DFT results

C14H12Ag2N8S2 (space group Aea2) by HSE06 hybrid DFT => calculated bandgap 2.55 eV
CsYGeI6 (space group P312) by HSE06 hybrid DFT => calculated bandgap 3.78 eV
Ba6Sb2N (space group Cmce) by HSE06 hybrid DFT => calculated bandgap 0.00 eV
niobium tetratelluride (space group P4/ncc) by HSE06 hybrid DFT => calculated bandgap 0.00 eV [experimental value: NbTe4 (P4/mcc): band gap = 0 eV (metallic, no gap)]
CaMnSi (calcium manganese silicide) (space group P4/nmm) by HSE06 hybrid DFT => calculated bandgap 0.44 eV
KSrPmBr6 (potassium strontium promethium bromide) (space group P-31c) by HSE06 hybrid DFT (remark: 4f levels left out) => calculated bandgap 5.45 eV
SrNpZrO6 (strontium neptunium zirconium oxide) (space group P-31c) by HSE06 hybrid DFT => calculated bandgap 3.88 eV
Mg2MnMoO6 (space group P1) by HSE06 hybrid DFT => calculated bandgap 1.21 eV